Compound & Space group & Theory & Total magnetic moment per atom [Bohr magnetons per atom] \\
\hline
ZnSbCl$_{7}$ & C2/c & r²SCAN+rVV10 & 0.00 \\